Computed values

formula  system  theory  remark  result
gas-phase reaction Rh(C2H5C5H4)(CO)2 + N2H4 → Rh(NH2NH)(CO)2 + C2H5C5H5  EtCpH: 1-ethylcyclopentadiene  PW6B95-D3(BJ)//ωB97X-D3(BJ)  the same calculation in ωB97M-V missed its lab check on transition metals' reaction enthalpies  enthalpy of reaction at 298 K 93.8 kJ/mol
gas-phase protolysis MoHCp(CO)3 + HCl → MoCpCl(CO)3 + H2  -  PW6B95-D3(BJ)//ωB97X-D3(BJ)  the same calculation in ωB97M-V missed its lab check on transition metals' reaction enthalpies  enthalpy of reaction at 298 K -29.7 kJ/mol
formation of RuH(CH2CHCH2)2I from Ru(CH2CHCH2)2 and HI by gas-phase oxidative addition  -  ωB97M-V//ωB97X-D3(BJ)  this method missed its lab check on transition metals' reaction enthalpies; a species has a lower, rearranged form  enthalpy of reaction at 298 K -163.4 kJ/mol; ΔG of reaction at 100 °C and 1 bar -107.2 kJ/mol; ΔG of reaction at 200 °C and 1 bar -91.7 kJ/mol; ΔG of reaction at 300 °C and 1 bar -76.1 kJ/mol; ΔG of reaction at 400 °C and 1 bar -60.5 kJ/mol
protolytic elimination of CH3OH from Hf(CH3O)4 + HCOOH to form Hf(CH3O)3(HCOO) in the gas phase  -  PW6B95-D3(BJ)//ωB97X-D3(BJ)  the same calculation in ωB97M-V missed its lab check on transition metals' reaction enthalpies  enthalpy of reaction at 298 K -31.2 kJ/mol
protolytic elimination of HCl from SnCl2 + CH3CH2OH to form Sn(CH3CH2O)Cl in the gas phase  -  CCSD(T)//ωB97X-D3(BJ)  -  enthalpy of reaction at 298 K 40.9 kJ/mol
protolytic elimination of HF from RuOF4 + CH3OH to form RuO(CH3O)F3 in the gas phase  -  CCSD(T)//ωB97X-D3(BJ)  the same calculation in ωB97M-V missed its lab check on transition metals' reaction enthalpies  enthalpy of reaction at 298 K -65.2 kJ/mol
protolytic elimination of HCl from InCl3 + HBr to form InBrCl2 in the gas phase  -  ωB97M-V//ωB97X-D3(BJ)  -  enthalpy of reaction at 298 K -18.3 kJ/mol; ΔG of reaction at 100 °C and 1 bar -20.7 kJ/mol; ΔG of reaction at 200 °C and 1 bar -21.3 kJ/mol; ΔG of reaction at 300 °C and 1 bar -21.8 kJ/mol; ΔG of reaction at 400 °C and 1 bar -22.4 kJ/mol
the gas-phase reaction Hf(CH3)2Cp2 + Si(OH)3(Si(OH)3) → Hf(Si(OH)3)(CH3)Cp2 + Si(OH)3(CH3)  second reactant: a molecular model of an oxygen vacancy, which is an Si-Si bond; surface modeled: silica  PW6B95-D3(BJ)//ωB97X-D3(BJ)  not checked against measurements  enthalpy of reaction at 298 K -47.1 kJ/mol